According to PET-MAD-S 1.6 (machine-learned potential), Mg₃TaTi₂Os₆ in Cmmm, no. 65 has a formation energy of -0.3 eV/atom.

At the SCAN+rVV10 level, LaYBiTe in R3m, no. 160 (remark: doubtful: it includes the strain energy of another functional's geometry) shows a formation energy of -1.4 eV/atom.

According to PBEsol, PtBiAs in P2₁3, no. 198 has a formation energy of -0.3 eV/atom.

At the SevenNet-l3i5 (machine-learned potential) level, Ba₃SrIr₂O₈ in Amm2, no. 38 shows a formation energy of -1.9 eV/atom.